{"compound": "HfSn2SiS2Se6", "space_group": "Cm", "method": "DFT (r2SCAN)", "remark": "doubtful: it includes the strain energy of another functional's geometry", "mixing enthalpy with respect to P3m1 SnHfSSe3 and P3m1 SnSiSSe3 [meV per atom]": 33.84}